First-principles data

When reacted SF6 (split into F3S (on Si) and 3 × F (on Si)) on clean Si(100)-p(2×2) surface with asymmetric dimers (coverage 0.85 × 10¹⁴ cm⁻²) is calculated with r2SCAN on r2SCAN+rVV10 geometries (remark: other products may be lower), the ΔE_vac (adsorbate-covered minus adsorbate-free surface) is 0.64 eV.
When the transfer of one bromine atom from adsorbed MoO2(NH)Br to the Mo/N-terminated β-Mo2N(001) surface to leave adsorbed MoO2(NH) is calculated with harmonic transition-state theory on rev-vdW-DF2 (remark: this method missed its lab check on barriers; the program warned about an electronic state), the log₁₀ of the forward rate constant kf (s⁻¹) at 200 °C is 11.9, the log₁₀ of the forward rate constant kf (s⁻¹) at 300 °C is 12.1, the log₁₀ of the forward rate constant kf (s⁻¹) at 400 °C is 12.2 and the log10 of the reverse reaction rate per site in s⁻¹ at unit coverages and 300 °C is 10.5.
When the gas-phase dissociation Al(NEtMe)3⁻ → Al(NEtMe)2 + NEtMe⁻ is calculated with ωB97M-V//ωB97X-D3(BJ) (remark: not checked against measurements; the ion is at best metastable), the ΔE_diss(0 K) is 3.15 eV.
When the reaction Si-O + H2O → Si-OH + H-O of one molecule with one Si-O bond in amorphous SiOₓ with x = 1.5 (modelled as Si44O66) (at one 1.63 Å bond picked as typical, with the attacked Si bonded to 4 O, and the leaving O to 2 Si at an angle of 156° to the bond) is calculated with PBE0-D3(BJ) on r2SCAN+rVV10 geometries (remark: the same calculation in r2SCAN+rVV10 missed its lab check on reaction energies; the glass is a bond-switching model), the reaction energy ΔE referenced to the isolated molecule and the bare glass, negative if favorable is 0.48 eV.
We ran transition-state theory on optB88-vdW//r2SCAN+rVV10 on dimethylbis(methylcyclopentadienyl)hafnium adsorbed on non-crystalline TiO2 with 4.1 surface OH groups per square nanometer (1.46 nm² surface unit cell) (remark: not checked against measurements; one patch of a glass that a learned potential made) and found that its Arrhenius activation energy of molecular desorption at 250 °C is 1.32 eV, its log10 of the molecular desorption rate constant in s⁻¹ at 150 °C is 2.5, its log10 of the molecular desorption rate constant in s⁻¹ at 250 °C is 5.5, its log10 of the molecular desorption rate constant in s⁻¹ at 350 °C is 7.5 and its log10 of the molecular desorption rate constant in s⁻¹ at 450 °C is 9.0.
When an O atom (bonded to 4 Ga; to 3 Ga without the defect; 2.88 Å from the defect) at an O vacancy holding one H (charge -1; as H on metal; the missing O was bonded to 3 Ga; nearest metals Ga at 1.3 Å, Ga at 2.0 Å, Ga at 2.4 Å, Ga at 3.0 Å and Ga at 3.5 Å) in amorphous gallium zinc oxide with an atomic Ga:Zn ratio of 5:1 is calculated with DFT (r2SCAN) (remark: such values missed their lab check; a learned potential made the glass; metals trap two of the electrons, and in HSE06 such forms are almost never as stable as charge +1), the oxygen-17 quadrupolar coupling C_Q is 4.70 MHz and the η (EFG) is 0.34.
When Al on Ge's site in rutile GeO2 [P42/mnm] (charge -1, atom: O with 2 Ge at 1.85 to 1.86 Å and 1 Al at 1.88 Å, 1.9 Å from the defect) is calculated with PBEsol ΔSCF on r2SCAN geometries (remark: such values missed their lab check), the ΔEB(O 1s) relative to the perfect crystal is -0.68 eV.
When an In atom (neighbours O at 2.03, 2.16 and 2.25 Å; nearest metal Ga at 2.83 Å; 2.94 Å from the defect) with the most spin in its sphere at an O vacancy holding one H (charge 0; as H on metal; the missing O was bonded to 3 Ga; nearest metals Ga at 1.8 Å, Ga at 2.0 Å, Ga at 2.3 Å, In at 2.9 Å and Zn at 3.1 Å) in amorphous In-Ga-Zn oxide (In:Ga:Zn = 1:4:1) is calculated with DFT (r2SCAN) (remark: not checked against measurements; a learned potential made the glass; the structure isn't a minimum in HSE06; this method's Ga and In couplings were 30 to 70% too small in two measured radicals; the isotropic part lacks core polarization; this form is never the stable one in HSE06), the A_iso(¹¹⁵In) is 5017 MHz, the ¹¹⁵In hyperfine interaction along the principal axis of weakest coupling is 4935 MHz, the ¹¹⁵In hyperfine interaction along the principal axis of second-strongest coupling is 4939 MHz and the ¹¹⁵In HFCC (largest-magnitude principal component) is 5176 MHz.
When one Ga interstitial in hydrogenated amorphous silicon carbide, a-SiC:H, at 42% H (Fermi level in the centre of the gap) is calculated with r2SCAN+rVV10 on r2SCAN geometries (remark: not checked against measurements; the glass is a bond-switching model; no lower charge was tried), the thermodynamically stable charge state is 0.00 e.
When the reaction MoH(Cp)* → MoH* + (Cp)* on Mo(111) is calculated with harmonic transition-state theory on rev-vdW-DF2 (remark: this method missed its lab check on barriers), the log₁₀ of the forward rate constant kf (s⁻¹) at 200 °C is 3.1, the log₁₀ of the forward rate constant kf (s⁻¹) at 300 °C is 4.7, the log₁₀ of the forward rate constant kf (s⁻¹) at 400 °C is 5.9 and the log10 of the reverse reaction rate per site in s⁻¹ at unit coverages and 300 °C is 7.2.
We ran optB88-vdW//rev-vdW-DF2 on the surface reaction IrCl(CO)2(a) → IrCl(CO)(a) + CO(a) over Si-terminated IrSi(011) (axes b < a < c) (remark: this method puts whole depositions too far uphill) and found that its ΔE of reaction with adsorbates at infinite separation is 0.07 eV.
We ran PW6B95-D3(BJ)//ωB97X-D3(BJ) on the gas-phase ligand exchange HfCl4 + Al(CH3)3 → Hf(CH3)Cl3 + Al(CH3)2Cl (remark: not checked against measurements) and found that its heat of reaction ΔH at 298 K is 13.0 kJ/mol.
We ran LAK on r2SCAN geometries on an O atom (bonded to 1 Ga and 2 Zn; 2.48 Å from the defect) at interstitial H (charge +1; as a hydroxyl; nearest metals Ga at 2.4 Å, In at 2.6 Å, In at 2.8 Å, Zn at 2.9 Å and Ga at 3.1 Å) in non-crystalline InGaZnO4 formed by cooling at 270 kelvin per picosecond (remark: such values missed their lab check; a learned potential made the glass) and found that its oxygen-17 quadrupolar coupling C_Q is 4.28 MHz.
When V_Si in N2OSi2 [Cmc21] (N↑ − N↓ equivalent to 0 μB at q = 0 and 1 μB at q = -1, higher-lying local minimum at q = -1) is calculated with HSE06 + one-dimensional multiphonon theory (remark: one charge is never the lowest (negative U); other routes probably dominate; such values missed their lab check badly, and real capture can be far faster), the hole capture cross section by direct multiphonon emission at 300 K for the defect in charge state -1 is 1.7e-20 cm², the hole capture cross section by direct multiphonon emission at 150 K for the defect in charge state -1 is 1.7e-20 cm², the hole capture cross section by direct multiphonon emission at 450 K for the defect in charge state -1 is 3.8e-20 cm², the hole capture coefficient Cp at 300 K by direct multiphonon capture, initial charge state -1 is 1.3e-13 cm³/s and the activation energy of the hole capture cross section near 300 K for charge state -1 is 0.03 eV.
When the 28 In atoms in amorphous In-Ga-Zn oxide (In:Ga:Zn = 2:2:1) (defect-free, quenched sample 4) is calculated with HSE06 on r2SCAN geometries (remark: such values missed their lab check, which had only other elements; a learned potential made the glass), the all-site mean magnitude of C_Q (e²qQ/h) for ¹¹⁵In is 241 MHz, the ⟨abs(C_Q)⟩ of ¹¹⁵In over the 14 sites with 5 In–O bonds each is 234 MHz and the ⟨abs(C_Q)⟩ of ¹¹⁵In over the 12 sites with 6 In–O bonds each is 239 MHz.
We ran harmonic transition-state theory on RPBE//rev-vdW-DF2 on the dissociation of adsorbed RuH2(PF3)4 into adsorbed RuH2(PF3)3 and PF3 on the Al-terminated RuAl(100) surface (remark: only an estimate, as no saddle converged; the reactant is unbound in this method, so this means little) and found that its log₁₀ of the forward rate constant kf (s⁻¹) at 200 °C is 10.7, its log₁₀ of the forward rate constant kf (s⁻¹) at 300 °C is 11.2 and its log₁₀ of the forward rate constant kf (s⁻¹) at 400 °C is 11.6.